[PBEsol] Fe1 N3 Pb3 (P6₃/m): density ρ = 9.306 g/cm³, mean NN distance = 2.071 Å, a-axis length = 7.579 Å, c = 5.161 Å, average of the 6 shortest interatomic distances from the Pb site = 2.734 Å